DFT results

[r2SCAN] HfFeGe2 [P4/nmm]: net spin moment = 0.00 Bohr magnetons per atom
[r2SCAN] Au1 Cr4 In1 S8 [F-43m]: net spin moment = 0.86 Bohr magnetons per atom
[r2SCAN] Al3 Au1 Ce1 [I4mm]: net spin moment = 0.00 Bohr magnetons per atom
[r2SCAN] BiRh2O5 [Pnma]: net spin moment = 0.00 Bohr magnetons per atom
[r2SCAN] Co1 Cr1 P1 [Pnma]: net spin moment = 0.47 Bohr magnetons per atom
[r2SCAN] Li2 S3 U1 [C2/m]: net spin moment = 0.33 Bohr magnetons per atom
[r2SCAN+rVV10] K3Ba2UTe6 [C2/m]: net spin moment = 0.00 Bohr magnetons per atom
[r2SCAN] Cr1 Pd8 [I4/mmm]: net spin moment = 0.00 Bohr magnetons per atom
[r2SCAN] Co5 Ir1 Mn6 [Immm]: net spin moment = 2.02 Bohr magnetons per atom
[r2SCAN+U] Cs3 O6 Pu1 Tl2 [C2/m]: net spin moment = 0.00 Bohr magnetons per atom
[r2SCAN] LaY2Mg [Immm]: net spin moment = 0.00 Bohr magnetons per atom
[r2SCAN] Nb6 Ta1 Ti5 [Cmmm]: net spin moment = 0.00 Bohr magnetons per atom
[r2SCAN] VMo2S4 [C2/m]: net spin moment = 0.00 Bohr magnetons per atom
[r2SCAN] La3 O6 Pd1 [R-3]: net spin moment = 0.00 Bohr magnetons per atom
[r2SCAN] Mg5HfPd4 [P4/mmm]: net spin moment = 0.00 Bohr magnetons per atom
[r2SCAN+rVV10] Ba2 K1 Np1 S5 [Immm]: net spin moment = 0.00 Bohr magnetons per atom
[r2SCAN+rVV10] Au1 Cr1 Te4 [P2/m]: net spin moment = 0.00 Bohr magnetons per atom
[r2SCAN] La2Am [R-3m]: net spin moment = 2.51 Bohr magnetons per atom
[r2SCAN] VRuRhGe [I-4m2]: net spin moment = 0.13 Bohr magnetons per atom
[r2SCAN] Ca4CrCo2C5 [C2/m]: net spin moment = 0.00 Bohr magnetons per atom
[r2SCAN] Cu1 Fe8 Nb3 [R3m]: net spin moment = 1.29 Bohr magnetons per atom
[r2SCAN+U] K3AgPu2O9 [P-3m1]: net spin moment = 0.00 Bohr magnetons per atom
[r2SCAN] Cr2 Mg1 Se6 Sn1 [R3]: net spin moment = 0.60 Bohr magnetons per atom
[r2SCAN] Ga1 Nb1 Ti3 [P21/m]: net spin moment = 0.34 Bohr magnetons per atom
[r2SCAN] Co1 Ga2 Ni1 [Fm-3m]: net spin moment = 0.34 Bohr magnetons per atom
[r2SCAN] Ca2 Cu1 N1 Ni1 [P4/mmm]: net spin moment = 0.00 Bohr magnetons per atom
[r2SCAN] Ge2 Ti8 V1 [C2/m]: net spin moment = 0.00 Bohr magnetons per atom
[r2SCAN] Ba4 O8 Pd1 Ta1 [Cmmm]: net spin moment = 0.00 Bohr magnetons per atom
[r2SCAN+rVV10] Nb1 Se4 Ta1 [P-6m2]: net spin moment = 0.00 Bohr magnetons per atom
[r2SCAN] RbFeIrAs2 [I-4m2]: net spin moment = 0.00 Bohr magnetons per atom
[r2SCAN+U+rVV10] Cl3 Ni1 [P312]: net spin moment = 0.08 Bohr magnetons per atom
[r2SCAN+rVV10] Rb2NaAmCl6 [C2/m]: net spin moment = 0.00 Bohr magnetons per atom